DFT results

Task: estimate the r2SCAN result for Cs$_6$Sn$_2$Bi$_3$Sb$_3$ in P1, No. 1.
Answer: mean distance from Bi to its 2 nearest neighbours 2.984 Å